Simulation summary

1. InAlGa2As3Sb (space group Cm), biaxial ε∥ = +1%, (100) plane: revTPSS calculated band gap 0.3 eV
2. Al3P2As (space group Imm2), -0.8% biaxial strain in the (001) plane: DFT-LDA calculated band gap 1.2 eV
3. SrLa2S2F4 (space group I4/mmm), +0.5% biaxial strain in the (001) plane: HISS+SOC calculated band gap 3.1 eV
4. intermetallic BaMgIn3 (space group I-4m2), biaxial ε∥ = +1%, (001) plane: r²SCAN calculated band gap 0.0 eV
5. Sr2TeBr2 (space group R-3m): HSE06+D3 calculated band gap 3.7 eV
6. CsLi2Au3Br6 (space group C2/m): HSE calculated band gap 3.8 eV
7. RbLi2BiBr6 (space group R-3): SCAN+rVV10 calculated band gap 3.6 eV
8. Ga3PSb2 (space group Imm2), using the In3PSb2 cell parameters: HSE calculated band gap 0.0 eV
9. SnMg4Se2Te3 (space group R3m): r²SCAN calculated band gap 0.3 eV
10. AlSiCN (space group P3m1), P = 8 GPa: GW (G₀W₀@r2SCAN) calculated band gap 4.8 eV
11. thortveitite (Sc2Si2O7) (space group C2/m), +3% biaxial strain in (100), no Poisson relaxation: r2SCAN+D3(BJ)-ATM calculated band gap 4.6 eV
12. HfNAt (space group Pmmn): HSE06+D3(BJ) calculated band gap 1.9 eV